First-principles data

crystal, case, method, remark, initial-state O 1s binding-energy shift (relative to its element's mean in the defect-free film) [eV], initial-state O 1s binding-energy shift (relative to the same atom without the defect) [eV]
non-crystalline InGaZnO4, "O atom (bonded to 3 Ga; 2.96 Å from the defect) at interstitial H (charge +1; as a hydroxyl; nearest metals Ga at 2.4 Å, Ga at 2.5 Å, Zn at 2.7 Å, Ga at 3.0 Å and Ga at 3.1 Å)", r2SCAN, "not checked against measurements; a learned potential made the glass; without the cell's charged background, about 0.2 eV higher per unit of positive charge; with the core hole its sign may differ", 0.16, 0.03
amorphous In-Ga-Zn oxide (In:Ga:Zn = 1:1:2), "O atom (bonded to 1 In and 3 Zn; 2.65 Å from the defect) at interstitial H (charge -1; as a hydroxyl; nearest metals Zn at 2.3 Å, Zn at 2.4 Å, In at 2.5 Å, Zn at 2.8 Å and Zn at 3.1 Å)", r2SCAN, "not checked against measurements; a learned potential made the glass; metals trap two of the electrons, and in HSE06 such forms are almost never as stable as charge +1; without the cell's charged background, about 0.2 eV higher per unit of positive charge; with the core hole its sign may differ", -0.21, -0.23
amorphous indium zinc oxide with an atomic In:Zn ratio of 1:1, "O atom (bonded to 2 In and 2 Zn; 3.60 Å from the defect) at interstitial H (charge +1; as a hydroxyl; nearest metals In at 2.5 Å, In at 2.7 Å, In at 2.7 Å, Zn at 2.8 Å and Zn at 2.9 Å)", r2SCAN, "not checked against measurements; a learned potential made the glass; includes a lasting rearrangement of the glass; without the cell's charged background, about 0.2 eV higher per unit of positive charge; with the core hole its sign may differ", -0.46, -0.01
amorphous gallium zinc oxide with an atomic Ga:Zn ratio of 1:5, "O atom (bonded to 4 Zn; 3.87 Å from the defect) at an O vacancy holding two H (charge +2; as one H on metal and a hydroxyl; the missing O was bonded to 2 Ga and 1 Zn; nearest metals Ga at 1.4 Å, Zn at 1.9 Å, Ga at 2.3 Å, Zn at 3.6 Å and Zn at 3.6 Å)", r2SCAN, "not checked against measurements; a learned potential made the glass; includes a lasting rearrangement of the glass; without the cell's charged background, about 0.2 eV higher per unit of positive charge; with the core hole its sign may differ", -0.41, -0.06
amorphous Ga2O3, "O atom (bonded to 4 Ga; to 3 Ga without the defect; 3.13 Å from the defect) at an O vacancy holding two H (charge 0; as two H on metals; the missing O was bonded to 3 Ga; nearest metals Ga at 1.8 Å, Ga at 1.8 Å, Ga at 2.5 Å, Ga at 3.1 Å and Ga at 3.5 Å)", r2SCAN, not checked against measurements; a learned potential made the glass; with the core hole its sign may differ, 0.60, 0.51
amorphous In-Ga-Zn oxide (In:Ga:Zn = 4:2:3), "O atom (bonded to 3 In; to 4 In without the defect; 1.98 Å from the defect) at an O vacancy holding two H (charge +2; as one H on metal and a hydroxyl; the missing O was bonded to 3 In and 1 Zn; nearest metals In at 2.0 Å, Zn at 2.1 Å, In at 2.3 Å, In at 2.7 Å and Ga at 3.1 Å)", r2SCAN, "not checked against measurements; a learned potential made the glass; without the cell's charged background, about 0.2 eV higher per unit of positive charge; with the core hole its sign may differ", 0.37, 0.25
a-In–Ga–Zn–O with cation ratio In:Ga:Zn = 5:1:6, "O atom (bonded to 4 Zn; 3.49 Å from the defect) at an O vacancy (charge 0; the missing O was bonded to 2 In and 2 Zn; nearest metals Zn at 2.1 Å, In at 2.3 Å, Zn at 2.3 Å, In at 2.5 Å and Zn at 2.9 Å)", r2SCAN, not checked against measurements; a learned potential made the glass; it may ionize in a larger cell; with the core hole its sign may differ, 0.05, 0.15
a-In–Ga–Zn–O with cation ratio In:Ga:Zn = 2:1:2, "O atom (of a hydroxyl; neighbours Zn at 2.10 Å (which has 4 O), In at 2.19 Å (6 O), In at 2.19 Å (5 O); H at 0.995 Å; 0.99 Å from the defect) at interstitial H (charge -1; as a hydroxyl; nearest metals In at 2.6 Å, Zn at 2.7 Å, In at 2.7 Å, In at 2.7 Å and In at 2.8 Å)", r2SCAN, "not checked against measurements; a learned potential made the glass; it may ionize in a larger cell; metals trap two of the electrons, and in HSE06 such forms are almost never as stable as charge +1; includes a lasting rearrangement of the glass; without the cell's charged background, about 0.2 eV higher per unit of positive charge; with the core hole its sign may differ", 0.57, 1.39
a-In–Ga–Zn–O with cation ratio In:Ga:Zn = 1:2:1, "O atom (bonded to 1 In and 2 Ga; 2.46 Å from the defect) at interstitial H (charge -1; as a hydroxyl; nearest metals Ga at 2.5 Å, Ga at 2.6 Å, Ga at 2.9 Å, Ga at 3.0 Å and Zn at 3.2 Å)", r2SCAN, "not checked against measurements; a learned potential made the glass; metals trap two of the electrons, and in HSE06 such forms are almost never as stable as charge +1; without the cell's charged background, about 0.2 eV higher per unit of positive charge; with the core hole its sign may differ", 0.28, -0.28
amorphous indium gallium oxide with an atomic In:Ga ratio of 3:1, "O atom (bonded to 3 In; 2.87 Å from the defect) at interstitial H (charge -1; as H on metal; nearest metals In at 1.8 Å, In at 2.0 Å, Ga at 3.3 Å, Ga at 3.4 Å and Ga at 3.5 Å)", r2SCAN, "not checked against measurements; a learned potential made the glass; usually not the lowest form at this charge; includes a lasting rearrangement of the glass; without the cell's charged background, about 0.2 eV higher per unit of positive charge; with the core hole its sign may differ", -0.43, 0.20
a-In–Ga–Zn–O with cation ratio In:Ga:Zn = 2:1:1, "O atom (bonded to 4 In; 2.63 Å from the defect) at an O vacancy (charge 0; the missing O was bonded to 3 In; nearest metals In at 1.7 Å, In at 1.9 Å, In at 2.3 Å, In at 3.1 Å and Ga at 3.3 Å)", r2SCAN, not checked against measurements; a learned potential made the glass; with the core hole its sign may differ, 0.57, 0.27
amorphous In-Zn oxide (In:Zn = 1:3), "O atom (bonded to 4 Zn; 3.34 Å from the defect) at an O vacancy (charge 0; the missing O was bonded to 2 In and 2 Zn; nearest metals Zn at 1.6 Å, Zn at 1.8 Å, In at 1.9 Å, In at 2.8 Å and Zn at 2.9 Å)", r2SCAN, not checked against measurements; a learned potential made the glass; with the core hole its sign may differ, 0.00, 0.03
a-In–Ga–Zn–O with cation ratio In:Ga:Zn = 4:1:1, "O atom (bonded to 3 In; to 4 In without the defect; 2.56 Å from the defect) at an O vacancy holding one H (charge -1; as H on metal; the missing O was bonded to 3 In and 1 Ga; nearest metals In at 2.2 Å, In at 2.2 Å, Ga at 2.6 Å, In at 2.9 Å and In at 3.0 Å)", r2SCAN, "not checked against measurements; a learned potential made the glass; metals trap two of the electrons, and in HSE06 such forms are almost never as stable as charge +1; includes a lasting rearrangement of the glass; without the cell's charged background, about 0.2 eV higher per unit of positive charge; with the core hole its sign may differ", 0.56, -0.06
a-In–Ga–Zn–O with cation ratio In:Ga:Zn = 2:1:3, "O atom (bonded to 1 In, 1 Ga and 1 Zn; 3.60 Å from the defect) at an O vacancy (charge +2; the missing O was bonded to 2 In, 1 Ga and 1 Zn; nearest metals In at 2.4 Å, In at 2.5 Å, Zn at 2.6 Å, Ga at 2.8 Å and Zn at 2.9 Å)", r2SCAN, "not checked against measurements; a learned potential made the glass; without the cell's charged background, about 0.2 eV higher per unit of positive charge; with the core hole its sign may differ", -0.64, 0.10
a-In–Ga–Zn–O with cation ratio In:Ga:Zn = 3:2:1, "O atom (bonded to 2 In, 1 Ga and 1 Zn; 2.72 Å from the defect) at an O vacancy holding one H (charge +1; as H on metal; the missing O was bonded to 3 In and 1 Ga; nearest metals Ga at 2.1 Å, In at 2.2 Å, In at 2.3 Å, In at 2.6 Å and Zn at 3.6 Å)", r2SCAN, "not checked against measurements; a learned potential made the glass; without the cell's charged background, about 0.2 eV higher per unit of positive charge; with the core hole its sign may differ", 0.36, 0.17
amorphous indium gallium oxide with an atomic In:Ga ratio of 1:2, "O atom (bonded to 2 In and 1 Ga; 3.73 Å from the defect) at interstitial H (charge +1; as a hydroxyl; nearest metals Ga at 2.5 Å, In at 2.6 Å, In at 2.6 Å, In at 2.9 Å and In at 2.9 Å)", r2SCAN, "not checked against measurements; a learned potential made the glass; includes a lasting rearrangement of the glass; without the cell's charged background, about 0.2 eV higher per unit of positive charge; with the core hole its sign may differ", -0.23, 0.11